DFT results

rutile GeO2 in P42/mnm, Sc on Ge's site, charge 0, spin 1/2, about Cs symmetry, nucleus: Ge with 6 O at 1.83 to 1.97 Å, 1.97 Å from the atom with the most spin; HSE06; germanium-73 quadrupole coupling constant (QCC) 17.5 MHz; EFG asymmetry parameter η 0.82; net unpaired spin inside the atomic Voronoi polyhedron -0.008 electrons; s contribution to the site's PAW-sphere spin magnetisation -0.002 electrons; l = 1 component of the spin population in the atom's PAW sphere -0.007 electrons; d-orbital spin population in the atom's PAW sphere -0.002 electrons